Simulation summary

formula & case & functional & remark & result \\
\hline
Si2=N• dangling bond near the Si$_2$N$_2$O/Si(001) interface & at a depth of 4.6 Å in amorphous Si$_2$N$_2$O from interface 1 & HSE06 & one site in one model; this method missed its lab check & isotropic 14N hyperfine splitting constant of the atom bearing the most spin density, in the 0 charge state 28.3 MHz \\
an O vacancy with added N near the interface of amorphous Al2O3 on amorphous InGa3Zn2O8 & 1.2 Å into the amorphous Al2O3 from interface 1 & HSE06 & one site in one model; this method missed its lab check & isotropic 14N hyperfine splitting constant of the atom bearing the most spin density, in the 0 charge state 25.5 MHz \\
V_O with added N near the a-Al$_2$O$_3$/a-In$_3$GaZn$_2$O$_8$ interface & at a depth of 6.7 Å in amorphous In$_3$GaZn$_2$O$_8$ from interface 2 & HSE06 & one site in one model; this method missed its lab check & isotropic 14N hyperfine splitting constant of the atom bearing the most spin density, in the 0 charge state 24.1 MHz \\
O vacancy with 2 neighboring O replaced by 2 N, near the a-Al$_2$O$_3$/a-InGaZn$_4$O$_7$ interface & at a depth of 0.1 Å in amorphous Al$_2$O$_3$ from interface 1 & HSE06 & one site in one model; the defect moves or rebonds away from this site; this method missed its lab check & isotropic 14N hyperfine splitting constant of the atom bearing the most spin density, in the +1 charge state 26.9 MHz \\